DFT results

Crystal; Space group; Case; Method; Remark; Result
Ga3Al4P5As2; R3m; lead at the aluminum position (site 4 of 4), doped with 8.33% lead; PBEsol; doubtful; "net spin magnetization integrated over the cell 0.190 μ_B; maximum local spin moment 0.024 μ_B"
Ge3Si3N8; R-3m; Ga substituting for Si (6-fold site), 1 in 6; PBEsol; doubtful: the moment doesn't fit the electron count, so bands are partly filled on this k-mesh; "net spin magnetization integrated over the cell 0.581 μ_B; maximum local spin moment 0.044 μ_B"
In4Se3S; P3m1; Bi substituting for Se (site 1 of 3), 1 in 12; LDA; doubtful; "net spin magnetization integrated over the cell 0.330 μ_B; maximum local spin moment 0.180 μ_B"
Zn3MgS4; P3m1; neutral magnesium vacancy, 32-site supercell; PBEsol; doubtful: the moment doesn't fit the electron count, so bands are partly filled on this k-mesh; "net spin magnetization integrated over the cell 0.650 μ_B; maximum local spin moment 0.090 μ_B"
Mo2SeTe3; P3m1; neutral Se vacancy, 24-atom cell; rev-vdW-DF2; -; "net spin magnetization integrated over the cell 0.022 μ_B; maximum local spin moment 0.006 μ_B"
Al3GaB2N6; Cm; neutral boron vacancy (site 2 of 2), 36-site supercell; LAK; -; "net spin magnetization integrated over the cell 1 μ_B; maximum local spin moment 0.440 μ_B"
tetragonal silver indium disulfide; -; platinum at the silver position, sublattice concentration 1/8; PBEsol; -; "net spin magnetization integrated over the cell 1.074 μ_B; maximum local spin moment 0.457 μ_B"
AlGaP2; Cm; neutral gallium vacancy (site 2 of 2), 32-site supercell; PBE; doubtful: the moment doesn't fit the electron count, so bands are partly filled on this k-mesh; "net spin magnetization integrated over the cell 1.15 μ_B; maximum local spin moment 0.200 μ_B"
Co2Ta; R-3m; neutral cobalt vacancy (site 2 of 2), 24-atom simulation cell, +1% equibiaxial strain parallel to (111); PBEsol; doubtful; net spin magnetization integrated over the cell 0.738 μ_B
SnSiO4; I41/amd; tantalum at the tin position, doped with 25% tantalum; PBEsol; doubtful; "net spin magnetization integrated over the cell 0.249 μ_B; maximum local spin moment 0.054 μ_B"
reidite (zirconium(IV) silicate); -; niobium at the zirconium position, sublattice concentration 1/4; PBE; -; "net spin magnetization integrated over the cell 0.999 μ_B; maximum local spin moment 0.779 μ_B"
MoWO6; P4cc; tantalum at the tungsten position, sublattice concentration 1/4; PBE; doubtful; "net spin magnetization integrated over the cell 0.347 μ_B; maximum local spin moment 0.062 μ_B"
InGaAlP3; Cm; neutral P vacancy (next to 1 Al, 2 Ga and 1 In), under +1.6% of biaxial strain in the (100) plane (on the ordered crystal's own axes), 36-atom cell; PBEsol; doubtful; "net spin magnetization integrated over the cell 0.216 μ_B; maximum local spin moment 0.024 μ_B"
AlGaIn2O6; P-6m2; mercury at the indium position, sublattice concentration 1/6; PBE; -; "net spin magnetization integrated over the cell 1 μ_B; maximum local spin moment 0.136 μ_B"
Ga5InN6; P3m1; Pb substituting for Ga (site 1 of 5), 1 in 15; r2SCAN; doubtful: the moment doesn't fit the electron count, so bands are partly filled on this k-mesh; "net spin magnetization integrated over the cell 0.875 μ_B; maximum local spin moment 0.161 μ_B"
Ga3InSe3S; P3m1; iodine at the selenium position (site 1 of 3), sublattice concentration 1/12; LDA; doubtful: the moment doesn't fit the electron count, so bands are partly filled on this k-mesh; "net spin magnetization integrated over the cell 0.556 μ_B; maximum local spin moment 0.038 μ_B"